First-principles data

[DSH] As₂S₃ (space group Pnma): calculated direct band gap = 1.830 eV; vs lab value: As2S3 (phase not stated): smallest direct gap = 2.9 eV (single crystal, optical absorption and reflectivity)
[MACE-MPA-0 (machine-learned potential)] Zr₂Hf₃Sc (space group P6̄2m): lowest optical phonon frequency at Γ (imaginary shown as negative) = 78.61 1/cm
[HSE06] PtPd3 (space group P-6m2) (remark: doubtful: it includes the strain energy of another functional's geometry): heat of formation = 0.00 eV/atom
[HSE06] ordered Ba₀.₇₅Sr₀.₂₅C₂ (space group C2): cell volume per atom = 22.3 Å3/atom
[r2SCAN+D4] MgBa₂O₃ (space group Immm): heat of formation = -2.62 eV/atom
[revTPSS] SnLi₂Cs₂O₄ (space group C2/m): electron effective mass m* = 0.41 mₑ
[PBEsol] MgZnSSe (space group Pmm2), at 2 GPa (remark: without LO-TO splitting): highest optical phonon frequency at Γ = 362 1/cm
[PET-MAD-S 1.6 (machine-learned potential)] Zr4V4SiGe3 (space group I4mm): lowest optical phonon frequency at Γ (imaginary shown as negative) = 110.6 1/cm
[LDA] HgK₂SiS₂Se₂ (space group C2): directionally averaged hole effective mass (harmonic mean) = 0.976 mₑ
[r2SCAN+D4] Na2TlInF6 (space group R3), +1.5% shear strain between [0001] and [11-20]: mean high-frequency relative permittivity = 2.358, static refractive index n(0) averaged over directions = 1.536
[HSE06] W₂Nb₃ (space group I4/mmm): calculated band gap Eg = 0.00 eV
[PBEsol] Mg₃SrS₄ (space group P4/mmm) (remark: without LO-TO splitting): highest optical phonon frequency at Γ = 368 1/cm
[PBEsol] Rb2CsKAg4Te4 (space group C2/m): heat of formation = -0.61 eV/atom
[MACE-MPA-0 (machine-learned potential)] AuLiZn₆Pt₄ (space group I4/mmm): elastic tensor component C44 = 60.74 GPa, VRH Poisson's ratio = 0.322, aggregate compressional wave velocity VP = 3.789 km/s, isotropic aggregate VS = 1.941 km/s, Debye temperature (elastic) = 263.6 K
[WC] L10 CuAu (space group P4/mmm), -2.4% strain along [001], no Poisson relaxation: electronic density of states near the Fermi level (within about 0.2 eV) = 0.298 states/eV per atom
[PBEsol] CuRuCoTi (space group F4̄3m): heat of formation = -0.10 eV/atom
[r2SCAN] InZnTiHf (space group P4mm), +2.4% (001) biaxial strain, out-of-plane dimension fixed (remark: doubtful: differences from other cells or methods may come from unequal k-meshes, smearings or other settings; without LO-TO splitting): highest optical phonon frequency at Γ = 205 1/cm
[PET-MAD-S 1.6 (machine-learned potential)] KScCdF6 (space group P312): GH = 15.34 GPa, polycrystalline Young's modulus (Hill) = 40.31 GPa, elastic tensor component C11 = 70.48 GPa, elastic tensor component C12 = 43.76 GPa, elastic tensor component C13 = 20.70 GPa, elastic tensor component C33 = 39.84 GPa
[PBEsol] Rb₂SeCl₄I₂ (space group I4/m): calculated direct band gap = 1.745 eV
[PBEsol] Ga₂Mg₃O₆ (space group R3m), -2.4% (0001) biaxial strain: static dielectric constant = 10.4
[r2SCAN] GaAl₂In₂P₄As (space group Imm2): static dielectric constant = 11.5
[r2SCAN] Al₅CoLa (space group P4/mmm): lowest optical phonon frequency at Γ (imaginary shown as negative) = 132.8 1/cm
[HSE06+D3(BJ)] TaTi₂S₅Se (space group P3m1): calculated band gap Eg = 0.00 eV
[LDA] HgCaBr₂ (space group R3̄m) (remark: without LO-TO splitting): highest optical phonon frequency at Γ = 246 1/cm